open-framework silicon (Si24) [Cmcm, No. 63], -1.2% [010] uniaxial strain; SCC-DFTB (tight binding); harmonic mean of the directional hole effective masses: 0.385 m0; strain energy: 1.801 meV/atom; stress along the uniaxial loading direction (positive for tension): -2.187 GPa [expt.: unstrained Si (phase not stated): hole mass 0.56 m_e (4.2 K)]